formula	symmetry	functional	G-modulus [GPa]	Young modulus [GPa]	observed
MgF2	P2/m	r2SCAN+rVV10	33	81	MgF2 (P42/mnm): Young's modulus = 110 GPa; MgF2 (rutile, P42/mnm): shear modulus = 54.31 GPa (single crystal, 298 K, Hill average from single-crystal constants, ultrasonic pulse)
dysprosium oxide (Dy2O3)	R-3c, #167	r2SCAN	67	177	Dy2O3 (Ia-3): Young's modulus = 160 GPa (ceramic); Dy2O3 (Mn2O3 type, Ia-3): shear modulus = 64.4 GPa (polycrystal, 298 K, resonance)
La2SbS	R-3m, #166	r2SCAN+rVV10	38	97	-
ScAuSe2	R-3m, #166	r2SCAN+rVV10	12	35	-